Calculated properties

Compound, Symmetry, System, Functional, Remark, Result
oxidative attack of ClO⁻ on the Si–Si bond of the SiF3–SiH3 cluster model of Si in water, -, "1 M etchant, +3 explicit H2O, multi-step oxidation", ωB97M-V/SMD//B3LYP-D4, "this method missed its lab check; only the oxidant's O transfer was searched, and its Cl transfer may be much faster", Gibbs free energy barrier at 25 °C (largest rise from the reactants or any preceding minimum) 60.2 kJ mol⁻¹; log10 of the reaction rate per bond in 1/s from the Eyring equation at 25 °C with 1 M etchant 2.2
reaction Cu(hfac)(cod)* → Cu(cod)* + hfac* on Al-terminated θ-CuAl2(001) precovered with 1.6 CH3CH(CH2)CH3 per nm², -, "1.83 nm² cell, cod: 1,5-cyclooctadiene, hfac: hexafluoroacetylacetonate", r²SCAN+rVV10//rev-vdW-DF2, the same calculation in rev-vdW-DF2 missed its lab check on clean surfaces' barriers; the layer has a lower arrangement that the search missed; the layer rearranges into a lower form than its reference; no saddle was found on the path, "apparent barrier along the proposed path, referenced to the gas-phase reactant -3.64 eV"
rutile SnO2, "P42/mnm, No. 136", "Mg incorporated on the Sn sublattice (MgSn), N↑ − N↓ equivalent to 2 μB at q = 0 and 1 μB at q = -1", HSE06 + one-dimensional multiphonon theory, "the carrier changes its orbital on the way; from an extrapolated curve; near or past the s-wave limit, so it only shows fast capture; such values missed their lab check badly, and real capture can be far faster", "σ_p (direct multiphonon, 300 K, q = -1) 4.7e-13 cm²; σ_p (direct multiphonon, 150 K, q = -1) 1.1e-12 cm²; σ_p (direct multiphonon, 450 K, q = -1) 2.7e-13 cm²; direct multiphonon hole capture coefficient at 300 K for the defect in charge state -1 4.6e-06 cm³/s; local Arrhenius activation energy of the cross-section for capturing a hole at charge -1, near 300 K -0.03 eV"
Si-O bond breaking by HF2⁻(aq) in SiO2 modeled as a SiF3-OSiH3 cluster, -, "1 more explicit water molecule(s), etchant 1 M, non-lowest associative channel", ωB97M-V/SMD//B3LYP-D4, "this method missed its lab check; rough, as a constrained structure stands in for a saddle; with so few waters the barrier may be far off", Gibbs free energy barrier at 25 °C (largest rise from the reactants or any preceding minimum) 29.8 kJ mol⁻¹
one Sc atom on free-standing monolayer 1T-PtSe2 with one Pt vacancy, -, at the transition state for passing through, r²SCAN+rVV10, -, atom height above the monolayer mid-plane -1.39 Å; Bader charge of Sc 1.68 e; atomic moment of scandium by Hirshfeld analysis 0.07 Bohr magnetons; total spin magnetic moment 1 Bohr magnetons; d_min(Sc–Se) 2.52 Å; d_min(Sc–Pt) 2.65 Å
Y-O bond scission in Y(OH)2(H2O)-OSi(OH)3 (Y silicate cluster model) by H2O2 in water without O-O bond cleavage, -, "3 added explicit waters, c(etchant) = 1 mol/L, via initial addition of the new group to the metal", r²SCAN-D4/SMD//B3LYP-D4, "this method missed its lab check; the metal has fewer neighbors than in many solids, so may react far more easily than its film; the metal may hold too few waters; ωB97M-V's barriers on metals are below measured ones; forms with a further bridge, which can be much lower, were left out", Gibbs free energy barrier at 25 °C (largest rise from the reactants or any preceding minimum) 30.6 kJ mol⁻¹; log10 of the reaction rate per bond in 1/s from the Eyring equation at 25 °C with 1 M etchant 7.4
"I-adsorbed Al(100) (θ = 12.6 I/nm², initially adsorbate-free surface)", -, "reaction 1/2 I2(g) → I(surface), surface unit cell of 1.27 nm²", RPBE//r²SCAN+rVV10, "r2SCAN+rVV10 missed its lab check; a lower structure may exist; a rebuilt layer, which a real surface needn't reach", mean energy of reaction for building up this coverage from zero -0.74 eV; mean reaction energy between 9.4 nm⁻² and this coverage -0.13 eV
InAlP2 (P-4m2) with Si on 6.25% of the In sites (6.8×10²⁰ cm⁻³), -, "ordered alloy, periodic array of neutral dopants, at the undoped r2SCAN lattice, no spin-orbit coupling", TASK on r²SCAN geometries, not checked against measurements; the band is ill-defined at some k-points, "carrier group velocity at the Fermi surface divided by that of the pristine host band, corrected for the array's zone folding 0.94; retained spectral weight (unfolded band, Fermi surface) 84 %; Si-projected weight of the band at E_F 8.0 %; pre-doping band weight on the replaced atom at E_F 2.7 %"